BeFeB2 (Amm2, no. 38); PBEsol (remark: the magnetic order is undecided); maximum on-site magnetic moment 0.24 μB; μ_0M_s 0.00 T; magnitude of the spin polarisation P at the Fermi energy 0.00 %; min(E_non-FM) − E_FM -1 meV per magnetic atom
VTaTi2N6 (Cmcm, no. 63); r2SCAN; D_calc 6.09 g/cm3; energy above the convex hull of competing phases 250 meV per atom; cohesive energy per atom 6.23 eV atom⁻¹; density of states at the Fermi energy 0.03 per eV per atom
PdMn3P4 (P21/m, no. 11), (20-1) facet; r2SCAN; work function φ 5.04 eV
ErMo3 (Pmc21); r2SCAN; cell volume per atom 19.0 Å³ per atom
Sc3SiB4 (P-6m2, no. 187), (11-20) facet; r2SCAN; surface energy σ 2.08 J/m^2
YNdCa2Li2F12 (C2, no. 5); r2SCAN0 (remark: 4f moments left out); magnetic moment per atom 0.00 Bohr magnetons per atom
Fe5Ga3O12 (Cm); r2SCAN+U; D_calc 5.18 g/cm3; energy above the convex hull of competing phases 32 meV per atom
Ti10Sc8N21 (C2/m, no. 12); r2SCAN; formation energy -1.87 eV atom⁻¹
B3NO6 (P1); GW (G₀W₀@HSE06); calculated E_g 6.15 eV
Mn7As3 (C2/m, no. 12); r2SCAN+rVV10; D_calc 6.88 g/cm3; energy above the convex hull of competing phases 126 meV per atom; cohesive energy per atom 3.56 eV atom⁻¹; density of states at the Fermi energy 0.55 per eV per atom
CoGe7 (R-3m, no. 166); r2SCAN; magnetic moment per atom 0.00 Bohr magnetons per atom
Be3Zn4Se7 (R3, no. 146); r2SCAN+rVV10; calculated E_g 2.91 eV
AlGeSe (P-3m1, no. 164); r2SCAN+rVV10; energy above the convex hull of competing phases 11 meV per atom
HfTe (I41md, no. 109); r2SCAN; magnetic moment per atom 0.00 Bohr magnetons per atom
Cu2Mg5As4 (P-4m2, no. 115); r2SCAN; formation energy -0.53 eV atom⁻¹
GaBi3Se6 (C2, no. 5); r2SCAN+rVV10; cell volume per atom 28.6 Å³ per atom
TiY8B12CO2 (P-3m1, no. 164); r2SCAN; magnetic moment per atom 0.00 Bohr magnetons per atom
Mo5P3 (P21/m, no. 11), compare: mixture; BEEF-vdW; BEEF-vdW formation energy -0.475 eV atom⁻¹; Bayesian error estimate for the energy of formation (BEEF-vdW) 0.145 eV atom⁻¹; spread in the energy relative to the mixture of competing phases 11 meV per atom; ensemble probability of stability against decomposition into its competing phases 2 %
La4O5 (P-3m1, no. 164); r2SCAN; D_calc 6.43 g/cm3; energy above the convex hull of competing phases 13 meV per atom; cohesive energy per atom 6.72 eV atom⁻¹; density of states at the Fermi energy 0.07 per eV per atom
Bi2PoTeS (P21/m, no. 11); r2SCAN+D4; formation energy -0.31 eV atom⁻¹
MnMoO4 (Cc); r2SCAN+U; formation energy -1.98 eV atom⁻¹ [measured: MnMoO4 (C2/m): formation enthalpy -284.8 kcal/mol (298 K, solution calorimetry)]
NiBa2As2 (P21/m, no. 11); the learned potential PET-OMATPES, at its own relaxed structure and not DFT's; MLIP-relaxed volume 30.47 Å³ per atom; ML-potential energy of formation for structures optimised with the same potential -0.942 eV atom⁻¹; ML-potential decomposition energy (negative if stable, all structures relaxed with the same potential) 171 meV per atom
WLaO5 (Cmcm, no. 63); r2SCAN+rVV10; cell volume per atom 13.1 Å³ per atom
Cu2CSe3 (Cmc21, no. 36); r2SCAN+rVV10; calculated E_g 0.00 eV
NiCdMg3Ca2S7 (R3m, no. 160); r2SCAN; modulus of rigidity 48 GPa; elastic modulus (E) 118 GPa
Ta2BiS7 (P21/m, no. 11); r2SCAN+rVV10; D_calc 5.98 g/cm3; energy above the convex hull of competing phases 78 meV per atom; cohesive energy per atom 4.87 eV atom⁻¹; density of states at the Fermi energy 0.21 per eV per atom
Co2Ni3In (R3m); r2SCAN; cell volume per atom 12.5 Å³ per atom
Sn3Fe13 (Pm-3m, no. 221), (310) facet; r2SCAN; surface energy σ 1.76 J/m^2
Lu3Fe6Ge2SiC3 (Cmcm); r2SCAN; modulus of rigidity 80 GPa; elastic modulus (E) 202 GPa
Zr5Pb3Si (P63/mcm), (21-30) surface; r2SCAN; surface energy σ 1.43 J/m^2
Ga3Mn3Mg4 (R3, no. 146); r2SCAN; cell volume per atom 17.5 Å³ per atom
La2ZrO5 (C2/m); r2SCAN; D_calc 5.76 g/cm3; cohesive energy per atom 7.21 eV atom⁻¹